Calculated properties

Compound	Case	Method	Remark	Isotropic ¹⁷⁷Hf hyperfine coupling a [MHz]	Axial ¹⁷⁷Hf hyperfine coupling b (A∥ = a + 2b) [MHz]
m-hafnium oxide	pair made of F at an interstitial site and a Ti atom occupying a Hf lattice site, charge -2, spin 1/2, about C1 symmetry, nucleus: Hf with 7 O at 2.04 to 2.25 Å, 3.47 Å from the atom with the most spin	PBEsol on HSE06 geometries	hardly checked against measurements for such a metal; the isotropic part lacks core polarization	6.12	-0.12